Formula  Space group  Case  Method  Remark  Result
SbAlTe3  P21/m  -  DFT (PBEsol)  -  E_form -0.14 eV atom⁻¹
CrMnO8Ti2  Cm  -  DFT (r2SCAN)  -  average nearest-neighbor distance around Cr (CN = 5) 1.869 Å; average nearest-neighbor distance around Ti (CN = 5) 1.936 Å
N4W3Zr3  C2  V_W⁰ (site 1 of 2), 30-atom supercell  DFT (r2SCAN)  -  average displacement of first-nearest-neighbor atoms away from the defect site 0.092 Å; maximum atomic displacement in the host lattice 0.130 Å
La4P2SbSe  P2/m  C_P (site 1 of 2), 1 in every 8 substituted  DFT (r2SCAN)  -  substitution energy E_sub 3.99 eV
FeB4  P63/mmc  -  hybrid DFT (HSE06)  doubtful  largest local magnetic moment (spin contribution) 2.316 Bohr magnetons
Cs2BrClF2  I4mm  neutral Cs vacancy (site 1 of 2), 30-atom cell, from the pure elements  r2SCAN+D3(BJ)-ATM  -  formation energy E_f 5.80 eV
Au3Cu(100)  Pmmn  11.6 Å slab  PET-OMat-S (machine-learned potential)  -  surface energy γ 0.77 J/m^2
Fe4Pd2Pt3  C2/m  -  BEEF-vdW  -  magnetic moment 1.53 Bohr magnetons per atom
AgGaTe2 (silver gallium telluride)  R3m  V_Ga⁰, 28-atom supercell  DFT (r2SCAN)  -  average displacement of first-nearest-neighbor atoms away from the defect site -0.057 Å; maximum atomic displacement in the host lattice 0.429 Å
Nb2CSi  P63/mmc  -  hybrid DFT (HSE06)  doubtful: it includes the strain energy of another functional's geometry  E_form -0.69 eV atom⁻¹
PdRhY2  P4/mmm  V_Pd⁰, 32-atom supercell  DFT (PBEsol)  -  average DOS within approximately ±0.4 eV of the Fermi level 0.587 states/eV per atom
Al4Ru5Ti  P4/mmm  -  hybrid DFT (HSE06)  -  average DOS within approximately ±0.4 eV of the Fermi level 0.519 states/eV per atom
Ag2Ba  Cmmm  In_Ag, 1 in every 16 substituted  HSE12  -  average DOS within approximately ±0.4 eV of the Fermi level 0.410 states/eV per atom
Hf2N4TiZr(11-20)  R-3m  7.9 Å slab  DFT (r2SCAN)  -  surface energy γ 2.87 J/m^2
GeRu2Ti(110)  Fm-3m  4.3 Å slab  DFT (r2SCAN)  -  mean distance to the closest neighbouring atom 2.478 Å; distance between the top and bottom atomic planes of the slab 2.272 Å; shortest nearest-neighbor distance 2.446 Å
O8Ti3V  Immm  -  GAM  doubtful: it includes the strain energy of another functional's geometry  E_form -2.37 eV atom⁻¹
Fe2GeO5(010)  Cmcm  9.8 Å slab  DFT (r2SCAN)  -  E_vac − EF 6.45 eV
Cr2MnO8  -  nanosheet  DFT (PBEsol)  -  largest local magnetic moment (spin contribution) 2.312 Bohr magnetons
In3Te  R-3m  (11-20) surface, 8.2 Å film  DFT (PBEsol)  -  E_vac − EF 4.04 eV
MoRu4Al3  I4/mmm  (100) surface, 4.2 Å film  DFT (r2SCAN)  -  E_vac − EF 4.77 eV
GeS2 (germanium(IV) sulfide)  Fdd2  (010) surface plane, 9.4 Å slab  HISS  doubtful: it includes the strain energy of another functional's geometry  surface energy γ 0.32 J/m^2
BaRu2BP  I4mm  -  TM  doubtful: it includes the strain energy of another functional's geometry  E_form -0.59 eV atom⁻¹
NbNiTa(100)  Fddd  3.8 Å slab  DFT (r2SCAN)  -  E_vac − EF 4.35 eV
Rh3Ru(110)  P4/mmm  3.8 Å slab  SCAN+rVV10  -  average DOS within approximately ±0.2 eV of the Fermi level 1.912 states/eV per atom